{"compound": "V_O+N near the a-Al2O3/ZnO(11-20) interface", "system": "0.5 Å into the ZnO from interface 1", "method": "r²SCAN", "remark": "one site in one model; a metastable level in HSE06; the same calculation in HSE06 missed its lab check", "defect transition level (0/-1) above EV of ZnO [eV]": 0.27}
{"compound": "the gas-phase protolysis AlH(CH3CH(CH3)O)(CH3) + H2 → AlH2(CH3CH(CH3)O) + CH4", "method": "ωB97M-V//ωB97X-D3(BJ)", "298 K reaction enthalpy [kJ mol⁻¹]": -9.9, "reaction Gibbs free energy (T = 100 °C, p = 1 bar) [kJ mol⁻¹]": -16.0, "reaction Gibbs free energy (T = 200 °C, p = 1 bar) [kJ mol⁻¹]": -17.9, "reaction Gibbs free energy (T = 300 °C, p = 1 bar) [kJ mol⁻¹]": -19.5, "reaction Gibbs free energy (T = 400 °C, p = 1 bar) [kJ mol⁻¹]": -20.9}
{"compound": "slab model of the monoclinic Hf0.5Zr0.5O2 (001) surface (P21/c, free-standing, 6 cation layers)", "system": "Hf and Zr in alternate planes, 2×1 cell, bare, doped with 2 Lu for Hf and 1 O vacancy per 53 Å² cell, dopants in the outermost cation layer at the face with the lower vacuum level before doping", "method": "r²SCAN+rVV10", "remark": "not checked against measurements", "average effective coordination number (ECN) of lutetium atoms": 4.5, "average Lu–ligand distance in the first coordination shell [Å]": 2.141, "mean net atomic charge of Lu from Bader analysis [e]": 2.08, "distance between the two closest Lu atoms [Å]": 4.09, "separation of the closest Lu–V_O pair [Å]": 2.32, "mean change of the bond vectors well away from the dopants [Å]": 0.03}
{"compound": "amorphous Ga-Zn oxide (Ga:Zn = 5:1)", "system": "Ga atom (bonded to 5 O; to 4 O without the defect; 2.61 Å from the defect) at interstitial H (charge -1; as a hydroxyl; nearest metals Ga at 2.3 Å, Ga at 2.4 Å, Ga at 2.6 Å, Zn at 2.7 Å and Ga at 3.1 Å)", "method": "LAK on r²SCAN geometries", "remark": "such values missed their lab check; a learned potential made the glass; metals trap two of the electrons", "⁷¹Ga QCC (C_Q) [MHz]": -21.9}
{"compound": "interstitial hydrogen near the interface between GeO2 and Ge(110)", "system": "1.8 Å into the amorphous GeO2 from interface 2, bonded to 1 O at charge +1, bonded to 1 O at charge -1", "method": "r²SCAN", "remark": "one site in one model; one charge is only metastable; the H stays a proton, with its electrons on the stack's own atoms; the same calculation in HSE06 missed its lab check", "(0/-1) charge transition level above the Ge VBM [eV]": 0.32}
{"compound": "amorphous Ta2O5 with a surface OH density of 4.7 nm⁻²", "system": "C atom (in C4H10Al; bonded to 2 H, C and Al; one of 2 alike) of the adsorbed product of the step O-H* + AlEt3 → O-AlEt2* + C2H6, coverage 0.79 per nm²", "method": "r²SCAN ΔSCF on r²SCAN+rVV10 geometries", "remark": "its lab check passed, but had no case like this; one small patch, and a learned potential made the glass; the surface is metastable, as it has a lower form; the product may have lower forms", "EB(C 1s) (adsorbate-free surface E_vac = 0, calibrated to one experimental line) [eV]": 287.46}
{"compound": "Al2Au", "space_group": "#225", "system": "Y-for-Au substitution, rich limits set by the pure elements or spontaneous vacancies, ignoring other compounds", "method": "optB86b-vdW on r²SCAN geometries", "remark": "not checked against measurements", "solution energy of Y under Au-rich conditions, relative to bulk Y [eV]": 3.01, "solution energy of Y under Al-rich conditions, relative to bulk Y [eV]": 1.69}
{"compound": "SiO2 on strained Si0.75Ge0.25(110), lattice-matched in-plane to Si", "system": "Si dangling bond (backed by three Si, a centre of the Pb family) near the interface, 0.9 Å into the Si0.75Ge0.25 from interface 1, total charge 0, reaction: Si• + HF → Si-F + H", "method": "r²SCAN", "remark": "one path at one site in one model; not checked against measurements", "reaction energy at infinite separation of reactants and products [eV]": 0.26}
{"compound": "reaction Al(CH3CH(CH2)CH3)(iPr-amd)* → Al(iPr-amd)* + CH3CH(CH2)CH3* on Al/Cu-terminated η2-CuAl(001) (axes b < c < a)", "system": "iPr-amd: N,N'-diisopropylacetamidinate", "method": "rev-vdW-DF2", "remark": "this method puts whole depositions too far uphill", "ΔE of reaction with adsorbates at infinite separation [eV]": 0.45}
{"compound": "HN(CH3)2(ads) on Ni2Al3(10-11) with Al termination", "method": "detailed balance with unit sticking on RPBE//rev-vdW-DF2", "remark": "the same calculation in rev-vdW-DF2 missed its lab check on binding energies", "log10 k_des(200 °C) in s⁻¹": 10.8, "log10 k_des(300 °C) in s⁻¹": 11.8, "log10 k_des(400 °C) in s⁻¹": 12.5}
{"compound": "TiSi2", "space_group": "Cmcm", "system": "S trapped at a vacancy of Si, the lowest of the inequivalent Si sites, S next to 8 Si and 4 Ti", "method": "r²SCAN", "remark": "rough, from a coarse k-mesh", "Ω_rel [Å3]": 2.6}
{"compound": "α-cristobalite SiO2(101) with a single-silanol density of 4.9 nm⁻²", "system": "band of the antisymmetric Si-N stretch of N bonded to two C and Si (mixed with the symmetric N-C stretch of CH3 bonded to N; one mode per cell) at the reacting site after the step O-SiMe3* + SiH(NMe2)3 → O-SiH(NMe2)2* + SiMe3(NMe2) (earlier: SiMe3(NMe2) binds at O-H and loses NMe2 as HNMe2), 1.6 nm² cell", "method": "GGA-PBEsol", "remark": "not checked against measurements; the product may have lower forms; less sure, as it couples to atoms that were held; rough, from few k-points", "IR band intensity per simulation cell (sum over both field directions parallel to the surface) [km/mol]": 56}